Simulation summary

formula & symmetry & system & method & result & measured \\
\hline
CsVWO6 & Cc & - & hybrid DFT (HSE06) & theoretical minimum direct energy gap 4.28 eV; volumetric mass density 5.81 g/cm3 & - \\
InWO3 & P-1 & - & r2SCAN+rVV10 & theoretical minimum direct energy gap 1.78 eV & - \\
PtVSbS6 & P-1 & - & r2SCAN+rVV10 & theoretical minimum direct energy gap 0.42 eV & - \\
zinc-blende CdS & - & - & DFT (r2SCAN) & theoretical minimum direct energy gap 1.54 eV; theoretical fundamental gap including spin–orbit effects 1.53 eV & band gap 2.42 eV (sphalerite, 298 K), band gap 2.5 eV (cubic, direct) \\
Na4CaCd3Zr2O10 & P-1 & - & hybrid DFT (HSE06) & theoretical minimum direct energy gap 4.27 eV; volumetric mass density 5.26 g/cm3; signed distance to the hull of all other phases (positive above) 22 meV/atom & - \\
rhombohedral BiFeO3 & - & - & hybrid DFT (HSE06) & theoretical minimum direct energy gap 3.57 eV; volumetric mass density 8.28 g/cm3; signed distance to the hull of all other phases (positive above) 25 meV/atom & density 8.37 g/cm³ \\
TlTeF5 & Pnma & - & hybrid DFT (HSE06) & theoretical minimum direct energy gap 6.13 eV & - \\
AgGeAsO6 & P312 & - & hybrid DFT (HSE06) & theoretical minimum direct energy gap 1.71 eV & - \\
MgPo & F-43m & - & hybrid DFT (HSE06) & theoretical minimum direct energy gap 1.83 eV & - \\
Cs4PtAu2 & I-42d & - & HSEsol & theoretical minimum direct energy gap 2.05 eV; theoretical fundamental gap including spin–orbit effects 1.75 eV; volumetric mass density 6.58 g/cm3; signed distance to the hull of all other phases (positive above) 84 meV/atom & - \\
MgAlB15C & P2_1/c & spin-paired calculation & DFT (r2SCAN) & theoretical minimum direct energy gap 0.22 eV & - \\
LiNbO3-type ZnGeO3 & R3c & - & hybrid DFT (HSE06) & theoretical minimum direct energy gap 3.68 eV & - \\
Na2HgSiO4 & Pc & - & hybrid DFT (HSE06) & theoretical minimum direct energy gap 3.18 eV; theoretical fundamental gap including spin–orbit effects 3.10 eV & - \\
RbBi3S5 & Pnma & - & hybrid DFT (HSE06) & theoretical minimum direct energy gap 2.03 eV; theoretical fundamental gap including spin–orbit effects 1.59 eV & - \\
MoAuGeP3 & R3m & - & hybrid DFT (HSE06) & theoretical minimum direct energy gap 1.08 eV & - \\
LaYSc2O6 & P4_2mc & - & DFT (r2SCAN) & theoretical minimum direct energy gap 4.39 eV & - \\